Crystal & System & Theory & Remark & Stable charge across the gap of amorphous In2O3 [e] \\
\hline
oxygen vacancy with incorporated hydrogen near the interface between amorphous HfO$_{2}$ and the amorphous In$_{2}$O$_{3}$ beneath it & a-HfO$_{2}$ side of interface 1, d = 5.4 Å & HSE & one site in one model; shallow levels aren't counted; the passivant doesn't stay bonded at the defect; includes a wider rearrangement of the stack & 3 \\